Computed values

Y8IrZn2(110) slab (C2/m), 14.5 Å thick film
functional: DFT (r2SCAN)
average nearest-neighbor distance ⟨d_NN⟩: 2.852 angstrom
geometric slab thickness excluding atomic radii: 14.11 angstrom
min. internuclear distance: 2.696 angstrom

SnBr2 (stannous bromide) (P63/m), (10-10)-oriented surface, 14.3 Å thick film
functional: DFT (r2SCAN)
average nearest-neighbor distance ⟨d_NN⟩: 2.782 angstrom
geometric slab thickness excluding atomic radii: 13.88 angstrom
min. internuclear distance: 2.689 angstrom

KHfO3 (C2/c), (110) surface, 7.7 Å film
functional: DFT (r2SCAN)
average nearest-neighbor distance ⟨d_NN⟩: 2.019 angstrom
geometric slab thickness excluding atomic radii: 5.935 angstrom
min. internuclear distance: 1.522 angstrom

K3Sb2(110) slab (C2/c), 19.3 Å thick film
functional: DFT (r2SCAN)
average nearest-neighbor distance ⟨d_NN⟩: 3.245 angstrom
geometric slab thickness excluding atomic radii: 17.02 angstrom
min. internuclear distance: 2.842 angstrom

MnPtCuAl(110) slab (F-43m), 10.6 Å thick film
functional: DFT-PBEsol
average nearest-neighbor distance ⟨d_NN⟩: 2.554 angstrom
geometric slab thickness excluding atomic radii: 8.708 angstrom
min. internuclear distance: 2.514 angstrom

Ag2BiSbSe4(110) slab (Imma), 5.7 Å thick film
functional: hybrid DFT (HSE06)
average nearest-neighbor distance ⟨d_NN⟩: 2.634 angstrom
geometric slab thickness excluding atomic radii: 4.082 angstrom
min. internuclear distance: 2.590 angstrom

Li2PdBr6 (P-31m), two-dimensional crystal, N = 2 layers
functional: HSE06+D3
average nearest-neighbor distance ⟨d_NN⟩: 2.515 angstrom
vertical height h between the lowest and highest atoms: 9.324 angstrom
mean interlayer spacing ⟨d⟩: 6.439 angstrom

InGaBi2, (110) film, about 13 Å thick (on the ordered crystal's own axes), with P for the outermost Bi
functional: DFT-PBEsol
average nearest-neighbor distance ⟨d_NN⟩: 2.743 angstrom
vertical height h between the lowest and highest atoms: 10.36 angstrom
distance from a substituted site to the nearest host atom in the film: 2.362 angstrom

Cs2CuAuCl2Br4(100) slab (I4/mmm), 7.5 Å thick film
functional: hybrid DFT (HSE06)
average nearest-neighbor distance ⟨d_NN⟩: 2.590 angstrom
geometric slab thickness excluding atomic radii: 7.399 angstrom
min. internuclear distance: 2.121 angstrom

RuCo5Ni(11-20) slab (R3m), 6.3 Å thick film
functional: DFT (r2SCAN)
average nearest-neighbor distance ⟨d_NN⟩: 2.368 angstrom
geometric slab thickness excluding atomic radii: 5.095 angstrom
min. internuclear distance: 2.302 angstrom

WIr2Ga(110) slab (P4/mmm), 4.0 Å thick film
functional: DFT (r2SCAN)
average nearest-neighbor distance ⟨d_NN⟩: 2.586 angstrom
geometric slab thickness excluding atomic radii: 2.504 angstrom
min. internuclear distance: 2.559 angstrom

Pb3Sn3S2Se4(10-10) slab (P-3m1), 7.3 Å thick film
functional: DFT (r2SCAN)
average nearest-neighbor distance ⟨d_NN⟩: 2.758 angstrom
geometric slab thickness excluding atomic radii: 6.523 angstrom
min. internuclear distance: 2.702 angstrom

In2S2Se (R-3m), two-dimensional crystal, N = 2 layers
functional: HSE06+D3
remark: doubtful: the cells may differ in a second way, such as a distortion that only some of them made, so their differences needn't come from the stated change
average nearest-neighbor distance ⟨d_NN⟩: 2.533 angstrom
vertical height h between the lowest and highest atoms: 15.54 angstrom
mean interlayer spacing ⟨d⟩: 9.335 angstrom

NbAs2 (C2/m), (100) surface, 8.1 Å film
functional: DFT (r2SCAN)
average nearest-neighbor distance ⟨d_NN⟩: 2.623 angstrom
geometric slab thickness excluding atomic radii: 6.648 angstrom
min. internuclear distance: 2.557 angstrom

YNiAl4Ge2(11-20) slab (R-3m), 4.1 Å thick film
functional: DFT (r2SCAN)
average nearest-neighbor distance ⟨d_NN⟩: 2.445 angstrom
geometric slab thickness excluding atomic radii: 2.559 angstrom
min. internuclear distance: 2.309 angstrom

Ba3Au, (11-20) slab, ca. 14 Å thick, outermost gold exchanged for palladium
functional: DFT-PBEsol
average nearest-neighbor distance ⟨d_NN⟩: 3.383 angstrom
vertical height h between the lowest and highest atoms: 11.48 angstrom
distance from a substituted site to the nearest host atom in the film: 2.950 angstrom

WMo2Ge6 (Fmmm), (100) surface, 4.7 Å film
functional: DFT (r2SCAN)
average nearest-neighbor distance ⟨d_NN⟩: 2.632 angstrom
geometric slab thickness excluding atomic radii: 3.193 angstrom
min. internuclear distance: 2.618 angstrom

NaAlP2Se6 (C2), two-dimensional crystal, N = 3 layers
functional: HSE06+D3
average nearest-neighbor distance ⟨d_NN⟩: 2.310 angstrom
vertical height h between the lowest and highest atoms: 17.24 angstrom
mean interlayer spacing ⟨d⟩: 6.903 angstrom

MgCdS2, (010) slab, ca. 13 Å thick, outermost magnesium exchanged for zinc
functional: DFT-PBEsol
average nearest-neighbor distance ⟨d_NN⟩: 2.545 angstrom
vertical height h between the lowest and highest atoms: 10.66 angstrom
distance from a substituted site to the nearest host atom in the film: 2.376 angstrom

Co3Si(100) slab (Pmmn), 7.9 Å thick film
functional: DFT (r2SCAN)
average nearest-neighbor distance ⟨d_NN⟩: 2.399 angstrom
geometric slab thickness excluding atomic radii: 6.236 angstrom
min. internuclear distance: 2.386 angstrom

TaIr5 (Cmmm), (100) surface, 7.7 Å film
functional: DFT (r2SCAN)
average nearest-neighbor distance ⟨d_NN⟩: 2.641 angstrom
geometric slab thickness excluding atomic radii: 5.737 angstrom
min. internuclear distance: 2.616 angstrom

ZrTi5(10-10) slab (P-62m), 17.7 Å thick film
functional: DFT (r2SCAN)
average nearest-neighbor distance ⟨d_NN⟩: 2.873 angstrom
geometric slab thickness excluding atomic radii: 16.28 angstrom
min. internuclear distance: 2.810 angstrom

Mg2Cd3STe4(11-20) slab (R3m), 6.7 Å thick film
functional: hybrid DFT (HSE06)
average nearest-neighbor distance ⟨d_NN⟩: 2.675 angstrom
geometric slab thickness excluding atomic radii: 5.059 angstrom
min. internuclear distance: 2.405 angstrom

TlHgCl3(100) slab (Pnma), 9.1 Å thick film
functional: DFT-PBEsol
average nearest-neighbor distance ⟨d_NN⟩: 2.578 angstrom
geometric slab thickness excluding atomic radii: 9.535 angstrom
min. internuclear distance: 2.278 angstrom